Calculated properties

We ran r2SCAN+rVV10 on In–Sn–O glass (29.4 at.% In, 8.8 at.% Sn and 61.8 at.% O) (remark: a learned potential made the glass) and found that its Cahill-Pohl minimum thermal conductivity at 300 K is 0.89 W/(m K), its Cahill-Pohl minimum thermal conductivity at high temperature is 0.99 W/(m K), its longitudinal speed of sound is 4.97 km/s and its transverse speed of sound is 2.48 km/s.